Calculated properties

[harmonic transition-state theory on rev-vdW-DF2] the reaction SiHOH* → SiOH* + H* on Si-terminated hexagonal MoSi2(10-11) (remark: this method missed its lab check on barriers; the saddle has no imaginary mode on a rigid slab): log10 of the forward rate constant in s⁻¹ at 200 °C = 11.5, log10 of the forward rate constant in s⁻¹ at 300 °C = 11.9, log10 of the forward rate constant in s⁻¹ at 400 °C = 12.2, 300 °C reverse rate constant per site at unit coverages, log10(k/s⁻¹) = 8.5